{"compound": "tungsten(110) [Im-3m]/rhombohedral cadmium cyanamide (01-12)", "method": "r²SCAN+rVV10", "remark": "this method failed a lab check: work of separation", "W_sep [J/m2]": 1.82}